Relaxed structures from a DFT study of randomly placed Si atoms on Al sites in RuAl (Pm-3m); 25.0 per 100 lattice sites, or 50% of the Al sites

They can include metastable forms, forms that only their symmetry keeps from distorting, and reference structures, such as a clean host or a free molecule. Many lattices were held, and may come from another functional. Learned potentials proposed many of the starting structures, and made any amorphous part.

A periodic cell (53 Al, 106 Ru and 53 Si atoms), relaxed in PBEsol with the lattice free:
212
Lattice="0.0003 -11.7433 5.8715 2.947 -5.8741 -11.7477 14.708 2.9335 2.9319" pbc="T T T"
Ru 2.957 -5.884 -11.649
Si 4.468 -7.376 -10.278
Ru 2.94 -8.733 -8.854
Ru 2.909 -5.825 -8.87
Ru 5.891 -5.827 -8.876
Ru 8.875 -5.841 -8.881
Ru 5.889 -8.812 -8.803
Ru 11.787 -5.955 -8.786
Al 4.402 -10.29 -7.363
Si 7.356 -10.232 -7.373
Al 7.34 -7.339 -7.38
Si 13.272 -7.339 -7.354
Al 10.331 -4.414 -7.355
Si 13.198 -4.415 -7.354
Al 4.411 -13.226 -7.334
Al 10.319 -10.307 -7.322
Al 4.423 -7.322 -7.31
Si 10.266 -7.346 -7.304
Al 4.42 -4.406 -7.33
Si 7.378 -4.408 -7.307
Si 16.164 -4.439 -7.339
Ru 11.799 -8.749 -5.954
Ru 5.942 -14.699 -5.89
Ru 11.833 -11.795 -5.897
Ru 8.745 -11.732 -5.917
Ru 8.792 -8.812 -5.866
Ru 14.642 -8.781 -5.903
Ru 5.953 -5.883 -5.878
Ru 8.855 -5.873 -5.91
Ru 11.806 -5.864 -5.862
Ru 2.886 -5.805 -5.874
Ru 14.628 -5.843 -5.911
Ru 5.941 -2.951 -5.916
Ru 14.739 -2.959 -5.924
Ru 2.862 -2.945 -5.853
Ru 8.939 -2.917 -5.854
Ru 11.829 -2.946 -5.944
Ru 2.989 -14.708 -5.804
Ru 3.004 -11.765 -5.805
Ru 5.911 -11.748 -5.835
Ru 5.95 -8.876 -5.792
Ru 2.987 -8.827 -5.841
Si 7.365 -16.163 -4.418
Si 4.422 -16.148 -4.407
Si 10.303 -16.114 -4.384
Si 4.438 -13.214 -4.396
Al 7.39 -13.212 -4.374
Al 10.263 -13.201 -4.447
Si 13.251 -13.19 -4.411
Si 7.391 -10.326 -4.394
Al 10.325 -10.284 -4.435
Al 13.232 -10.29 -4.38
Al 16.179 -10.283 -4.406
Si 4.396 -10.239 -4.429
Al 10.298 -7.384 -4.384
Si 13.228 -7.378 -4.417
Al 4.397 -7.312 -4.387
Si 7.359 -7.317 -4.448
Al 16.211 -7.337 -4.413
Si 10.267 -4.463 -4.422
Si 1.46 -4.437 -4.36
Al 4.455 -4.394 -4.43
Al 7.341 -4.359 -4.373
Si 13.285 -4.36 -4.436
Al 16.201 -4.434 -4.382
Si 16.179 -1.476 -4.416
Si 10.296 -1.419 -4.366
Al 13.233 -1.446 -4.389
Ru 2.957 -14.705 -2.972
Ru 5.895 -14.718 -3.015
Ru 11.829 -14.731 -3.018
Ru 5.862 -11.671 -2.964
Ru 14.657 -8.756 -2.953
Ru 8.808 -5.9 -2.983
Ru 11.836 -5.853 -2.984
Ru 14.594 -5.868 -2.951
Ru 11.744 -3.012 -3.048
Ru 8.851 -2.883 -2.962
Ru 14.694 -2.937 -2.963
Ru 8.834 -14.73 -2.929
Ru 14.662 -14.699 -2.87
Ru 11.758 -11.85 -2.89
Ru 14.697 -11.842 -2.937
Ru 3.017 -11.696 -2.913
Ru 8.846 -11.688 -2.882
Ru 5.918 -8.861 -2.912
Ru 8.72 -8.832 -2.913
Ru 11.762 -8.814 -2.918
Ru 5.915 -5.91 -2.907
Ru 2.929 -5.835 -2.908
Ru 2.942 -2.928 -2.946
Ru 2.931 -8.85 -2.849
Ru 5.844 -2.895 -2.833
Si 10.262 -13.262 -1.511
Al 7.339 -13.198 -1.481
Si 16.194 -13.185 -1.517
Si 1.433 -10.324 -1.51
Si 4.414 -10.251 -1.458
Al 13.262 -10.311 -1.476
Si 10.324 -10.236 -1.467
Al 16.154 -10.248 -1.471
Al 4.421 -7.35 -1.456
Si 1.475 -7.296 -1.531
Si 7.355 -7.304 -1.472
Al 10.285 -7.305 -1.511
Al 16.179 -7.338 -1.499
Si 4.423 -4.451 -1.466
Al 1.428 -4.358 -1.451
Al 7.403 -4.397 -1.49
Al 10.261 -4.415 -1.483
Si 13.231 -4.372 -1.457
Al 16.203 -4.441 -1.505
Al 1.444 -1.462 -1.481
Si 4.375 -1.458 -1.466
Si 7.388 -1.508 -1.488
Al 10.316 -1.503 -1.456
Al 13.19 -1.479 -1.494
Al 4.413 -13.239 -1.445
Si 13.248 -13.193 -1.426
Si 7.355 -10.306 -1.427
Si 13.226 -7.377 -1.44
Ru 14.715 -2.962 -0.054
Ru 5.925 -0.015 -0.062
Ru 14.704 0.022 -0.094
Ru 11.699 -11.814 -0.042
Ru 14.747 -11.837 -0.02
Ru 2.917 -11.652 0.032
Ru 5.844 -11.652 -0.023
Ru 8.868 -11.733 -0.033
Ru 2.921 -8.859 0.023
Ru 5.922 -8.804 -0.006
Ru 8.786 -8.765 -0.031
Ru 11.733 -8.8 -0.02
Ru 14.699 -8.77 0.002
Ru 2.923 -5.903 -0.023
Ru 5.953 -5.858 0.002
Ru 11.775 -5.876 -0.037
Ru 14.701 -5.87 -0.02
Ru 11.743 -2.966 0.009
Ru 2.989 -2.907 -0.047
Ru 5.929 -2.914 0.003
Ru 2.981 0.03 0.009
Ru 11.694 0.046 0.002
Ru 8.806 -5.9 0.097
Ru 8.801 -2.911 0.08
Ru 8.762 0.012 0.106
Al 4.441 -13.235 1.433
Al 7.328 -13.189 1.443
Al 13.233 -10.29 1.437
Al 16.189 -10.268 1.431
Si 10.337 -7.381 1.413
Al 4.424 -7.314 1.429
Si 10.317 -4.406 1.418
Si 10.319 -1.468 1.429
Si 1.523 -13.215 1.463
Si 1.447 -10.282 1.506
Si 4.456 -10.259 1.468
Al 7.386 -10.292 1.48
Al 10.279 -10.266 1.469
Si 7.319 -7.366 1.518
Si 1.499 -7.294 1.51
Al 13.236 -7.336 1.511
Al 1.476 -4.406 1.466
Al 4.398 -4.403 1.462
Si 7.323 -4.398 1.482
Al 13.235 -4.424 1.493
Al 4.432 -1.493 1.483
Si 7.312 -1.472 1.473
Al 13.259 -1.471 1.462
Si 10.323 1.461 1.464
Al 13.248 1.478 1.466
Ru 2.972 -11.725 2.909
Ru 2.993 -8.844 2.899
Ru 8.842 -8.732 2.935
Ru 0.018 -5.899 2.917
Ru 5.91 -5.87 2.925
Ru 11.654 -5.879 2.907
Ru 14.853 -5.877 2.902
Ru 8.873 -5.831 2.887
Ru 14.751 -3.002 2.915
Ru 8.821 -2.911 2.894
Ru 11.646 -2.936 2.92
Ru 11.68 0.028 2.94
Ru 5.846 -11.7 3.007
Ru 8.795 -11.714 3.048
Ru 11.733 -11.722 2.951
Ru 14.747 -11.747 2.962
Ru 5.862 -8.815 2.973
Ru 11.724 -8.819 3.006
Ru 14.752 -8.827 2.975
Ru 3.003 -5.91 2.99
Ru 5.952 -2.927 2.958
Ru 14.688 0.053 2.971
Al 1.45 -10.286 4.4
Si 4.37 -10.283 4.4
Si 10.288 -10.309 4.385
Si 13.232 -10.278 4.386
Si 7.344 -10.234 4.372
Si 4.413 -7.345 4.408
Al 7.356 -7.313 4.428
Si 10.293 -7.345 4.4
Al 13.238 -7.304 4.381
Si 10.285 -4.4 4.432
Al 13.223 -4.416 4.379
Al 13.254 -1.501 4.392
Ru 8.848 -8.9 5.828
Ru 14.719 -8.845 5.793
Ru 11.709 -5.896 5.832
Ru 14.769 -5.875 5.808
Ru 5.871 -8.916 5.862
Ru 11.678 -8.819 5.886
Al 13.277 -7.354 7.303

A periodic cell (53 Al, 106 Ru and 53 Si atoms), relaxed in PBEsol with the lattice free:
212
Lattice="-2.9422 5.8759 -11.7435 2.9443 -11.7468 -5.8698 -14.6999 -2.9314 0.0004" pbc="T T T"
Si -7.319 -7.336 -16.192
Al -7.339 -4.376 -16.158
Al -1.444 -4.399 -16.157
Al -4.412 -7.373 -16.136
Si -13.276 -7.338 -16.144
Si -10.301 -7.343 -16.136
Si -4.396 -4.449 -16.129
Ru -11.75 -5.873 -14.759
Ru -11.844 -8.77 -14.677
Ru -8.817 -8.768 -14.73
Ru -14.681 -5.934 -14.652
Ru -8.829 -5.876 -14.65
Ru -5.941 -5.892 -14.672
Ru -2.87 -5.857 -14.664
Ru 0.021 -5.935 -14.741
Ru -14.7 -3.022 -14.705
Ru -11.755 -3.014 -14.678
Ru -2.938 -2.906 -14.729
Ru -8.804 -3.012 -14.611
Ru -5.848 -2.928 -14.628
Si -13.181 -10.269 -13.177
Al -10.277 -10.235 -13.226
Al -10.29 -7.369 -13.224
Si -1.507 -7.397 -13.203
Si -13.182 -7.299 -13.18
Si -7.361 -7.342 -13.167
Al -4.404 -7.317 -13.198
Al -13.224 -4.414 -13.186
Si -10.319 -4.417 -13.173
Si -7.302 -4.402 -13.21
Al -4.393 -4.433 -13.217
Si -1.506 -4.39 -13.224
Al -16.216 -1.46 -13.202
Si -13.221 -1.474 -13.209
Al -10.289 -1.481 -13.248
Si -4.401 -1.491 -13.206
Si -7.382 -1.44 -13.215
Si -1.436 -1.443 -13.215
Al -7.302 1.509 -13.211
Al -4.389 1.472 -13.211
Ru 0.001 -5.882 -11.899
Ru -5.87 -8.869 -11.797
Ru -8.804 -8.805 -11.753
Ru -14.765 -5.873 -11.792
Ru -11.739 -5.904 -11.773
Ru -8.816 -5.865 -11.791
Ru -5.902 -5.846 -11.762
Ru -14.721 -2.943 -11.766
Ru -11.725 -2.908 -11.755
Ru -8.791 -2.949 -11.785
Ru -2.925 -2.905 -11.787
Ru -5.858 -0.073 -11.767
Ru -8.843 -0.034 -11.756
Ru -8.881 2.934 -11.752
Ru -2.925 -8.851 -11.695
Ru -11.741 -8.828 -11.711
Ru -0.044 -8.765 -11.729
Ru -2.864 -5.884 -11.739
Ru -5.828 -2.93 -11.737
Ru -2.938 -0.101 -11.727
Ru -11.777 -0.005 -11.731
Ru -14.7 0.052 -11.742
Ru -11.794 2.934 -11.691
Ru -5.821 2.991 -11.732
Ru -2.938 3.089 -11.71
Ru -14.73 2.929 -11.632
Al -13.232 -10.266 -10.27
Si -10.305 -10.315 -10.271
Al -7.357 -10.275 -10.257
Al -13.271 -7.348 -10.287
Si -10.29 -7.294 -10.32
Al -4.429 -7.333 -10.281
Si -1.461 -7.3 -10.27
Al -13.197 -4.39 -10.298
Al -7.377 -4.385 -10.26
Si -4.401 -4.435 -10.331
Al -1.442 -4.394 -10.255
Al -13.264 -1.485 -10.27
Si -10.284 -1.458 -10.32
Al -7.348 -1.474 -10.271
Al -16.175 -1.449 -10.298
Si -4.462 -1.425 -10.274
Si -13.19 1.427 -10.273
Si -16.158 1.453 -10.267
Al -10.269 1.459 -10.272
Al -7.36 1.466 -10.303
Al -4.399 1.475 -10.275
Si -4.435 4.423 -10.261
Si -4.446 -10.27 -10.244
Al -7.313 -7.333 -10.244
Al -10.291 -4.393 -10.237
Si -1.425 -1.461 -10.243
Ru -8.929 -8.768 -8.861
Ru -2.86 -8.779 -8.858
Ru -3.038 -2.901 -8.896
Ru -8.882 -11.748 -8.819
Ru -5.86 -11.725 -8.83
Ru -11.761 -8.771 -8.783
Ru -5.842 -8.821 -8.828
Ru -0.014 -8.769 -8.772
Ru -11.768 -5.932 -8.768
Ru -8.849 -5.892 -8.791
Ru -0.01 -5.913 -8.765
Ru -14.675 -5.825 -8.797
Ru -5.838 -5.758 -8.788
Ru -2.939 -5.848 -8.82
Ru -11.751 -2.861 -8.761
Ru -8.824 -2.863 -8.768
Ru -5.823 -2.913 -8.762
Ru -11.73 -0.011 -8.787
Ru -5.896 -0.038 -8.759
Ru -2.935 -0.038 -8.815
Ru -14.704 0.069 -8.805
Ru -5.858 2.964 -8.782
Ru -11.782 -11.751 -8.73
Ru -14.699 -2.888 -8.726
Ru -8.853 -0.018 -8.738
Ru -8.893 2.937 -8.745
Ru -2.883 2.999 -8.743
Si -10.251 -13.175 -7.368
Si -13.192 -10.262 -7.375
Al -7.371 -10.283 -7.372
Si -13.221 -4.388 -7.381
Si -7.399 -4.429 -7.394
Si -7.321 1.514 -7.381
Al -4.405 1.474 -7.362
Al -10.274 -10.265 -7.333
Al -4.388 -10.268 -7.293
Al -1.468 -10.292 -7.328
Si 1.433 -10.27 -7.333
Al -7.324 -7.363 -7.347
Al -4.419 -7.365 -7.333
Si -13.276 -7.339 -7.334
Si -10.258 -7.34 -7.292
Si -1.506 -7.334 -7.344
Al -10.303 -4.403 -7.336
Si -4.362 -4.425 -7.307
Al -1.472 -4.354 -7.349
Si -10.289 -1.498 -7.277
Si -7.344 -1.46 -7.339
Al -1.477 -1.492 -7.343
Si -13.23 -1.418 -7.337
Si -4.387 -1.411 -7.302
Si -1.518 1.43 -7.328
Si -10.338 1.466 -7.338
Ru -5.91 -2.94 -5.978
Ru -8.795 0.024 -5.956
Ru -11.677 -14.615 -5.947
Ru 0.086 -11.731 -5.86
Ru -11.804 -8.817 -5.907
Ru 0.052 -8.758 -5.89
Ru -11.818 -5.883 -5.921
Ru -8.799 -5.851 -5.889
Ru -2.907 -5.88 -5.904
Ru 0.022 -5.944 -5.894
Ru -5.903 -5.774 -5.888
Ru -14.685 -2.969 -5.859
Ru -11.821 -2.937 -5.904
Ru -8.771 -2.933 -5.913
Ru -2.983 -2.896 -5.919
Ru 0.044 -2.894 -5.859
Ru -14.726 -0.019 -5.939
Ru -11.764 0.001 -5.917
Ru -5.915 0.035 -5.903
Ru -2.943 0.027 -5.861
Ru -8.872 -11.803 -5.814
Ru -5.927 -11.786 -5.775
Ru -11.756 -11.706 -5.827
Ru -2.913 -11.737 -5.815
Ru -8.852 -8.845 -5.84
Ru -5.906 -8.833 -5.845
Ru -2.814 -8.778 -5.811
Si -7.311 -10.252 -4.423
Si -10.291 -10.249 -4.414
Al -13.24 -7.349 -4.369
Al -10.292 -7.323 -4.402
Al -7.344 -7.34 -4.388
Al -4.44 -7.341 -4.426
Si -1.489 -7.298 -4.398
Si 1.477 -7.346 -4.414
Si -13.195 -4.412 -4.401
Al -10.305 -4.412 -4.409
Si -7.349 -4.417 -4.405
Al -4.369 -4.401 -4.376
Al -1.452 -4.4 -4.408
Al -13.261 -1.475 -4.401
Al -10.29 -1.477 -4.381
Al -7.345 -1.464 -4.396
Al -4.461 -1.495 -4.383
Si -1.499 -1.448 -4.444
Si -4.363 1.449 -4.401
Al -1.443 1.502 -4.394
Ru -2.874 -2.875 -2.955
Ru -5.866 0.08 -3.003
Ru -2.907 -5.957 -2.912
Ru 0.014 -5.978 -2.928
Ru -11.77 -5.891 -2.901
Ru -8.807 -5.873 -2.903
Ru -5.884 -5.856 -2.907
Ru -14.735 -2.967 -2.865
Ru -11.865 -2.97 -2.894
Ru -8.779 -3 -2.943
Ru -5.931 -3 -2.945
Ru 0.015 -2.826 -2.941
Ru -2.888 0.027 -2.939
Si -13.19 -4.435 -1.455
Al -10.297 -4.373 -1.483
Al -10.276 -1.477 -1.495
Al -4.437 -1.461 -1.478
Si -1.504 -1.482 -1.466
Al -7.355 -1.431 -1.496
Si -7.366 -4.42 -1.418

A periodic cell (53 Al, 106 Ru and 53 Si atoms), relaxed in PBEsol with the lattice free:
212
Lattice="0.0006 -5.8774 11.7378 -8.8212 8.8163 5.8686 -11.7519 -8.8086 -2.9312" pbc="T T T"
Si -13.265 -7.381 -1.506
Si -10.282 -7.323 -1.453
Ru -5.839 -2.961 -0.056
Ru -11.78 -8.723 0.031
Ru -14.703 -5.864 0.009
Ru -11.785 -5.934 -0.018
Ru -8.766 -5.901 0.01
Ru -8.787 -2.97 0.038
Al -10.328 -4.404 1.448
Si -13.215 -1.47 1.437
Si -10.235 -1.491 1.439
Al -7.348 -1.46 1.445
Al -1.429 -1.46 1.436
Si -13.23 -7.285 1.468
Si -10.294 -7.323 1.509
Si -16.158 -4.403 1.504
Al -13.194 -4.391 1.478
Si -7.357 -4.366 1.499
Al -4.421 -4.399 1.471
Si -4.411 -1.467 1.508
Al -4.407 1.472 1.453
Ru -5.92 -5.911 2.832
Ru -8.801 -8.769 2.914
Ru -11.808 -8.734 2.872
Ru -14.672 -5.882 2.898
Ru -8.84 -5.847 2.875
Ru -17.623 -2.905 2.871
Ru -14.659 -2.892 2.902
Ru -5.918 -2.907 2.894
Ru -2.932 -2.884 2.895
Ru -11.715 -0.083 2.902
Ru -17.653 0.038 2.935
Ru -8.825 0.013 2.923
Ru -8.777 2.887 2.88
Ru -5.868 2.936 2.919
Ru -11.784 -5.87 2.98
Ru -11.769 -2.89 3.02
Ru -8.869 -2.883 2.978
Ru -14.691 -0.036 2.957
Ru -5.919 0.046 2.963
Ru -2.905 0.049 2.975
Al -13.203 -10.282 4.412
Al -10.313 -10.267 4.41
Si -13.23 -7.373 4.412
Al -10.254 -7.362 4.439
Al -7.344 -7.311 4.405
Al -16.146 -4.394 4.388
Si -13.255 -4.39 4.398
Si -10.251 -4.437 4.366
Al -7.325 -4.432 4.397
Al -4.413 -4.413 4.404
Al -19.102 -1.453 4.437
Al -16.198 -1.471 4.436
Si -7.318 -1.509 4.399
Al -4.412 -1.478 4.395
Si -1.466 -1.502 4.393
Si -13.263 -1.425 4.407
Si -10.29 -1.427 4.439
Si -16.126 1.433 4.365
Si -4.412 1.436 4.393
Al -13.202 1.481 4.376
Al -10.315 1.465 4.418
Si -7.393 1.515 4.435
Si -13.228 4.379 4.439
Si -10.247 4.415 4.36
Al -7.342 4.4 4.381
Ru -14.622 -5.868 5.849
Ru -11.758 -5.817 5.824
Ru -8.869 -2.969 5.841
Ru -11.735 -2.939 5.819
Ru -0.025 -2.89 5.844
Ru -8.783 -0.035 5.77
Ru -5.881 0.014 5.809
Ru -14.779 2.946 5.833
Ru -5.862 2.933 5.791
Ru -11.753 2.988 5.846
Ru -8.831 2.99 5.846
Ru -11.776 5.848 5.814
Ru -11.744 -11.752 5.944
Ru -14.658 -8.804 5.902
Ru -11.824 -8.752 5.898
Ru -8.72 -8.832 5.884
Ru -8.837 -5.809 5.923
Ru -17.624 -2.975 5.861
Ru -14.626 -2.906 5.863
Ru -5.915 -2.91 5.895
Ru -2.958 -2.877 5.876
Ru -11.831 -0.056 5.873
Ru -17.646 0.13 5.864
Ru -14.674 0.066 5.917
Ru -2.922 0.052 5.851
Ru -8.815 5.819 5.871
Ru -5.919 -5.912 5.95
Si -13.187 -10.313 7.31
Al -10.278 -7.365 7.337
Al -16.177 -7.349 7.335
Si -7.374 -7.348 7.345
Si -4.416 -7.339 7.301
Si -16.157 -4.395 7.339
Al -13.209 -4.38 7.333
Si -7.316 -4.361 7.3
Al -19.077 -1.476 7.329
Al -16.181 -1.458 7.306
Al -10.272 -1.458 7.333
Si -4.406 -1.451 7.288
Al -10.263 1.434 7.319
Si -13.186 1.512 7.325
Si -7.304 4.409 7.325
Al -10.28 -10.254 7.356
Si -13.233 -7.297 7.374
Si -10.333 -4.396 7.369
Al -4.38 -4.41 7.352
Al -1.476 -4.378 7.355
Si -13.224 -1.513 7.351
Al -7.383 -1.457 7.359
Si -16.173 1.44 7.367
Al -7.342 1.442 7.359
Al -4.425 1.495 7.355
Si -10.34 4.422 7.373
Ru -11.777 2.934 8.744
Ru -8.817 2.998 8.719
Ru -11.68 -14.624 8.816
Ru -14.675 -8.895 8.778
Ru -11.828 -8.838 8.788
Ru -8.715 -8.849 8.789
Ru -5.813 -8.835 8.765
Ru -2.963 -5.981 8.791
Ru -17.596 -5.851 8.775
Ru -11.759 -5.852 8.778
Ru -5.9 -5.928 8.801
Ru -14.664 -5.834 8.779
Ru -8.748 -5.834 8.755
Ru -8.831 -3.009 8.797
Ru -5.896 -2.985 8.819
Ru -17.562 -2.92 8.815
Ru -14.648 -2.91 8.847
Ru -11.767 -2.906 8.843
Ru -11.825 -0.054 8.798
Ru -5.807 -0.077 8.786
Ru -14.68 -0.029 8.796
Ru -8.857 -0.032 8.832
Ru -5.87 2.986 8.788
Ru -8.849 5.874 8.766
Ru -11.786 -11.776 8.868
Ru -8.79 -11.792 8.863
Ru -2.992 -2.845 8.854
Al -16.154 -7.324 10.244
Al -10.273 -7.34 10.238
Al -19.1 -4.402 10.25
Si -16.193 -1.457 10.223
Al -7.353 -1.465 10.248
Al -10.303 1.495 10.232
Al -10.285 -10.258 10.275
Si -13.189 -10.238 10.322
Si -7.373 -10.25 10.285
Al -13.234 -7.346 10.269
Al -7.368 -7.343 10.298
Si -4.417 -7.331 10.262
Al -16.183 -4.433 10.321
Si -13.219 -4.447 10.273
Al -10.282 -4.438 10.276
Si -7.337 -4.418 10.266
Al -4.382 -4.411 10.28
Al -1.512 -4.441 10.254
Si -10.248 -1.481 10.276
Si -4.451 -1.483 10.282
Si -13.232 -1.414 10.277
Al -13.248 1.494 10.27
Al -7.348 1.467 10.262
Al -10.305 4.381 10.298
Al -7.392 4.41 10.298
Ru -5.866 -5.893 11.738
Ru -14.652 -2.855 11.708
Ru -11.781 -2.923 11.693
Ru -14.738 -8.855 11.763
Ru -11.77 -8.771 11.782
Ru -17.66 -5.922 11.846
Ru -14.657 -5.904 11.772
Ru -11.738 -5.862 11.799
Ru -2.976 -5.92 11.785
Ru -8.816 -5.821 11.793
Ru -8.784 -2.978 11.762
Ru -17.603 -2.909 11.781
Ru -5.921 -2.946 11.776
Ru -2.905 -2.869 11.796
Ru -5.85 -0.098 11.777
Ru -14.696 -0.047 11.805
Ru -11.79 -0.036 11.76
Ru -8.855 -0.038 11.763
Ru -11.77 2.875 11.793
Ru -8.853 2.9 11.772
Si -16.169 -7.303 13.214
Si -7.305 -4.453 13.207
Si -19.093 -4.358 13.181
Al -16.128 -4.396 13.192
Al -13.248 -4.393 13.235
Si -10.325 -4.372 13.204
Si -16.183 -1.512 13.204
Si -13.185 -1.497 13.202
Al -10.294 -1.479 13.195
Si -4.412 -1.482 13.213
Si -7.387 -1.437 13.202
Si -10.248 1.464 13.214
Al -7.305 1.484 13.179
Ru -11.746 -2.896 14.667
Ru -14.719 -2.839 14.698
Ru -11.815 -0.018 14.676
Ru -8.829 -0.013 14.674
Ru -5.845 -0.046 14.686
Ru -8.792 2.902 14.715
Si -7.397 1.419 16.148
Al -10.281 1.482 16.177
